First-principles data

Crystal & Symmetry & Case & Theory & Nucleus-to-nucleus film thickness excluding hydrogen atoms [Å] & Minimum interatomic distance excluding H atoms [Å] \\
\hline
hexagonal diamond Si & P63/mmc & (0001) surface, 9.5 Å film, hydrogen-capped & DFT-PBEsol & 7.062 & 2.340 \\
ordered Si$_{0.5}$Sn$_{0.5}$ & P6$_3$/mmc & (0001) facet, d$_{slab}$ = 13.8 Å, hydrogen termination & DFT-PBEsol & 10.91 & 2.342 \\
ordered Sn$_{0.25}$Ge$_{0.75}$ & C2/m & (0 0 1) facet, d$_{slab}$ = 21.4 Å, hydrogen termination & DFT-PBEsol & 19.54 & 2.435 \\
alpha-Sn & Fd-3m & (111) surface, 15.1 Å film, hydrogen-capped & DFT-PBEsol & 12.13 & 2.813 \\